| Compound | Symmetry | Case | Functional | Largest wavenumber from the one-atom partial Hessian (rest of the lattice frozen) [cm⁻¹] |
|---|---|---|---|---|
| beta-gallium(III) oxide | C2/m | Hf atom occupying a Ga lattice site paired with the O self-interstitial, charge +1, at a 6-fold site of Ga and a 3-fold site of O, C1 symmetry, atom: the defect's O, with 1 O, 1 Ga and 1 Hf as neighbours | RPBE at r²SCAN's lattice | 513 |